DFT results

gaseous CF3CHO / PBE0-D3(BJ) / dipole moment μ 1.70 D / HOMO energy level -8.77 eV / theoretical HOMO–LUMO energy gap 6.59 eV / vibrational energy at 0 K 87.8 kJ/mol / standard molar entropy S°_m(298 K) 314 J/(mol K)
an isolated pair of neutral N and Se atoms, lowest electronic state found, positive if the Se end is positive / scalar-relativistic r²SCAN / dipole moment at R = 1.5 Å 2.16 D
gaseous MgHCl / PBE0-D3(BJ) / electric dipole moment 1.58 D / HOMO energy level -8.28 eV / theoretical HOMO-LUMO energy gap 7.23 eV / zero-point vibrational correction 16.6 kJ/mol / absolute entropy at 298 K (standard state) 240 J/(mol K) / wavenumber of the strongest IR-active mode in the harmonic approximation 318 cm-1
gaseous CClBr2, name: dibromochloromethyl radical / ωB97M-V without VV10//ωB97X-D3(BJ) / μ 0.20 D